First-principles data

Within r2SCAN, an O atom (neighbours Zn at 1.94 Å (which has 4 O), In at 2.13 Å (4 O), In at 2.13 Å (5 O); 3.48 Å from the defect) at an O vacancy holding one H (charge 0; as H on metal; the missing O was bonded to 2 In and 1 Zn; nearest metals In at 1.9 Å, Zn at 2.0 Å, In at 2.5 Å, Ga at 3.3 Å and In at 3.5 Å) in amorphous 3:1:1 indium-gallium-zinc oxide (remark: not checked against measurements; a learned potential made the glass; it may ionize in a larger cell; this form is never the stable one in HSE06) is found to have a ¹⁷O Fermi contact term of -26.3 MHz, a ¹⁷O hyperfine coupling Axx (smallest-magnitude principal value) of -19.2 MHz, an intermediate-magnitude principal value of the ¹⁷O hyperfine tensor of -19.3 MHz and a ¹⁷O HFC tensor principal value of greatest magnitude of -40.3 MHz.
An O atom (neighbours Zn at 2.09 Å (which has 4 O), In at 2.10 Å (3 O), In at 2.17 Å (6 O), In at 2.27 Å (6 O); 3.16 Å from the defect) at an O vacancy holding one H (charge 0; as H on metal; the missing O was bonded to 3 In; nearest metals In at 1.8 Å, In at 2.3 Å, In at 2.3 Å, Zn at 3.1 Å and In at 3.5 Å) in amorphous In-Zn-O with In:Zn = 2:1 was studied in r2SCAN (remark: not checked against measurements; a learned potential made the glass; it may ionize in a larger cell; this form is never the stable one in HSE06), where its ¹⁷O Fermi contact term equals -30.4 MHz, its ¹⁷O hyperfine coupling Axx (smallest-magnitude principal value) equals -22.1 MHz, its intermediate-magnitude principal value of the ¹⁷O hyperfine tensor equals -22.4 MHz and its ¹⁷O HFC tensor principal value of greatest magnitude equals -46.8 MHz.